DFT results

r2SCAN+rVV10 gives the reaction Si-O + H2S → Si-SH + H-O of one molecule with one Si-O bond in non-crystalline SiO2 (at one 1.63 Å bond picked for a low transition state, with the attacked Si bonded to 4 O, and the leaving O to 2 Si at an angle of 117° to the bond) (remark: not checked against measurements; a learned potential made the glass) an energy of the pre-reaction complex relative to the gas-phase molecule and the bare glass of -0.28 eV.

rev-vdW-DF2 on r2SCAN+rVV10 geometries predicts that the reaction Si-CH3 + HCl → Si-Cl + CH4 of one molecule with one Si-CH3 bond in organosilicate glass (SiCOH) with CH3/Si = 1 (Si22C22O33H66 model) (at one 1.85 Å bond picked for a low product, with the attacked Si bonded to 2 O and 2 C, and the leaving C to 3 H and 1 Si at angles of 110°, 111° and 112° to the bond) (remark: not checked against measurements; the glass is a bond-switching model) has an energy of the pre-reaction complex relative to the gas-phase molecule and the bare glass of 0.15 eV.

r2SCAN on r2SCAN+rVV10 geometries gives the reaction Si-O + NH3 → Si-NH2 + H-O of one molecule with one Si-O bond in methylated silica glass (SiCOH) with three Si atoms for every two methyl groups (simulation cell Si27C18O45H54) (at one 1.63 Å bond picked for a low transition state, with the attacked Si bonded to 4 O, and the leaving O to 2 Si at an angle of 126° to the bond) (remark: not checked against measurements; the glass is a bond-switching model) an energy of the pre-reaction complex relative to the gas-phase molecule and the bare glass of -0.20 eV.

r2SCAN+rVV10 gives the reaction Si-CH3 + NH3 → Si-NH2 + CH4 of one molecule with one Si-CH3 bond in a-SiCN:H (39 at.% H, Si36N22C28H54) (at one 1.86 Å bond picked for a low transition state, with the attacked Si bonded to 2 N and 2 C, and the leaving C to 3 H and 1 Si at angles of 110°, 111° and 112° to the bond) (remark: not checked against measurements; the glass is a bond-switching model) an energy of the pre-reaction complex relative to the gas-phase molecule and the bare glass of -0.38 eV.

PBE0-D3(BJ) on r2SCAN+rVV10 geometries gives the reaction Si-F + H2 → Si-H + HF of one molecule with one Si-F bond in amorphous Si36F8O68 representing fluorosilicate glass (SiOF) with 7 at.% F (at one 1.58 Å bond picked as typical, with the attacked Si bonded to F at 1.58, O at 1.61, O at 1.61 and O at 1.61 Å, and the leaving F to 1 Si) (remark: not checked against measurements; the glass is a bond-switching model) an energy of the pre-reaction complex relative to the gas-phase molecule and the bare glass of -0.13 eV.

r2SCAN on r2SCAN+rVV10 geometries gives the reaction Y-O + H2O → Y-OH + H-O of one molecule with one Y-O bond in non-crystalline Y2O3 (at one 2.27 Å bond picked for a low product and as typical, with the attacked Y bonded to 7 O, and the leaving O to 4 Y at angles of 93°, 123° and 133° to the bond) (remark: not checked against measurements; a learned potential made the glass; other bonds change too; the search is unsure in glasses with a metal) an energy of the pre-reaction complex relative to the gas-phase molecule and the bare glass of 0.63 eV.

r2SCAN+rVV10 gives the reaction Si-CH3 + NH3 → Si-NH2 + CH4 of one molecule with one Si-CH3 bond in amorphous Si40C44H60 (SiC:H, [H] = 42 at.%) (at one 1.85 Å bond picked for a low transition state, with the attacked Si bonded to 4 C, and the leaving C to 3 H and 1 Si at angles of 105°, 111° and 116° to the bond) (remark: not checked against measurements; the glass is a bond-switching model) an energy of the pre-reaction complex relative to the gas-phase molecule and the bare glass of -0.20 eV.

rev-vdW-DF2 on r2SCAN+rVV10 geometries gives the reaction Ti-O + H2O → Ti-OH + H-O of one molecule with one Ti-O bond in non-crystalline TiO2 (at one 1.92 Å bond picked as typical, with the attacked Ti bonded to 6 O, and the leaving O to 3 Ti at angles of 97° and 155° to the bond) (remark: not checked against measurements; a learned potential made the glass; other bonds change too; the search is unsure in glasses with a metal) an energy of the pre-reaction complex relative to the gas-phase molecule and the bare glass of 0.48 eV.

PBE0-D3(BJ) on r2SCAN+rVV10 geometries gives the reaction B-O + HCl → B-Cl + H-O of one molecule with one B-O bond in borophosphosilicate glass with a 3:2:14 molar ratio of boron to phosphorus to silicon (model composition Si28B6P4O75) (at one 1.37 Å bond picked for a low transition state, with the attacked B bonded to 3 O, and the leaving O to 1 B and 1 Si at an angle of 127° to the bond) (remark: not checked against measurements; the glass is a bond-switching model) an energy of the pre-reaction complex relative to the gas-phase molecule and the bare glass of -0.20 eV.

PBE0-D3(BJ) on r2SCAN+rVV10 geometries predicts that the reaction Si-H + H2S → Si-SH + H2 of one molecule with one Si-H bond in a-SiN:H with 20 at.% H (Si44N62H26 model) (at one 1.47 Å bond picked as typical, with the attacked Si bonded to 1 H and 3 N, and the leaving H to 1 Si) (remark: not checked against measurements; the glass is a bond-switching model) has an energy of the pre-reaction complex relative to the gas-phase molecule and the bare glass of 0.12 eV.

PBE0-D3(BJ) on r2SCAN+rVV10 geometries gives the reaction B-N + HF → B-F + H-N of one molecule with one B-N bond in SiBCN (amorphous, 8 at% H, model formula Si28B24N54C8H10) (at one 1.45 Å bond picked for a low transition state and for a low product, with the attacked B bonded to 3 N, and the leaving N to 1 H and 2 B at angles of 104° and 118° to the bond) (remark: not checked against measurements; the glass is a bond-switching model; this glass's gap and easiest reactions may be those of defects) an energy of the pre-reaction complex relative to the gas-phase molecule and the bare glass of -0.62 eV.

r2SCAN+rVV10 gives the reaction Si-OH + HF → Si-F + H2O of one molecule with one Si-OH bond in SiO2 (amorphous, Si:OH = 6:1, model formula Si36O75H6) (at one 1.61 Å bond picked as typical, with the attacked Si bonded to 4 O, and the leaving O to 1 H and 1 Si at an angle of 124° to the bond) (remark: not checked against measurements; the glass is a bond-switching model) an energy of the pre-reaction complex relative to the gas-phase molecule and the bare glass of -0.68 eV.

r2SCAN on r2SCAN+rVV10 geometries predicts that the reaction Si-CH3 + H2O → Si-OH + CH4 of one molecule with one Si-CH3 bond in methylated silica glass (SiCOH) with three Si atoms per methyl group (simulation cell Si30C10O55H30) (at one 1.83 Å bond picked as typical, with the attacked Si bonded to 3 O and 1 C, and the leaving C to 3 H and 1 Si at angles of 110°, 111° and 111° to the bond) (remark: not checked against measurements; the glass is a bond-switching model) has an energy of the pre-reaction complex relative to the gas-phase molecule and the bare glass of -0.34 eV.

PBE0-D3(BJ) on r2SCAN+rVV10 geometries gives the reaction Zr-O + H2 → Zr-H + H-O of one molecule with one Zr-O bond in non-crystalline ZrO2 (at one 2.07 Å bond picked for a low transition state, with the attacked Zr bonded to 6 O, and the leaving O to 3 Zr at angles of 126° and 129° to the bond) (remark: not checked against measurements; a learned potential made the glass; other bonds change too; the search is unsure in glasses with a metal) an energy of the pre-reaction complex relative to the gas-phase molecule and the bare glass of 0.44 eV.

r2SCAN on r2SCAN+rVV10 geometries gives the reaction Al-O + NH3 → Al-NH2 + H-O of one molecule with one Al-O bond in amorphous Zr2Al2O7 (at one 1.78 Å bond picked as typical, with the attacked Al bonded to 5 O, and the leaving O to 2 Al and 1 Zr at angles of 95° and 136° to the bond) (remark: not checked against measurements; a learned potential made the glass; other bonds change too; the search is unsure in glasses with a metal; includes a lasting rearrangement of the glass) an energy of the pre-reaction complex relative to the gas-phase molecule and the bare glass of 1.91 eV.

PBE0-D3(BJ) on r2SCAN+rVV10 geometries gives the reaction Si-Si + H2O → Si-OH + H-Si of one molecule with one Si-Si bond in a-Si:H supercell of composition H12Si108 (hydrogen atomic fraction 10%) (at one 2.45 Å bond picked for a low transition state, with the attacked Si bonded to 1 H and 3 Si, and the leaving Si to 4 Si at angles of 109°, 119° and 122° to the bond) (remark: not checked against measurements; a learned potential made the glass; some cells of the glass have a lower form) an energy of the pre-reaction complex relative to the gas-phase molecule and the bare glass of -0.44 eV.